Computed values

[optB86b-vdW on r2SCAN geometries] Ag (silver) (#225), Ni diffusing by the vacancy mechanism, substitutional on the Ag site, paired with V_Ag: transition-state nickel magnetic moment = 0.14 μB
[r²SCAN] Cu (copper) (#225), pair of substitutional nickel (replacing copper) and interstitial nitrogen atoms, cell with 108 lattice sites, defect–defect distance 3.14 Å, 3 bridging host atoms, N 6-fold coordinated to Cu: magnetic moment on the Ni atom = 0.00 μB, magnetic moment on the N atom = 0.00 μB